Crystal & Symmetry & Theory & Result \\
\hline
SrAg2Sb2 & P4/nmm & r²SCAN+rVV10 & absorptive part of the interband relative permittivity at 0.5 eV 31; absorptive part of the interband relative permittivity at 0.75 eV 18; absorptive part of the interband relative permittivity at 1 eV 7.5; absorptive part of the interband relative permittivity at 1.25 eV 5.0; absorptive part of the interband relative permittivity at 1.5 eV 3.8; absorptive part of the interband relative permittivity at 2 eV 9.0 \\
ZrSnBi & P4/nmm & r²SCAN+rVV10 & absorptive part of the interband relative permittivity at 3 eV 23; absorptive part of the interband relative permittivity at 5 eV 10 \\